First-principles data

CrPdNi4 (space group F-43m, no. 216)
functional: r²SCAN
remark: not the ground state
lattice constant a: 6.618 Å
density: 9.009 g/cm³
average nearest-neighbor distance: 2.468 Å
mean separation ⟨d⟩ between nickel and its 6 closest neighbors: 2.340 Å

MgCdZn2O4 (space group Amm2, no. 38)
functional: r²SCAN
lowest zone-center optical phonon frequency (negative if imaginary): 49.13 cm-1